DFT results

| Crystal | Space group | Theory | Mean electron mass [m_e] |
|---|---|---|---|
| Cd4SbAsCl2 | I-4 | r2SCAN | 0.12 |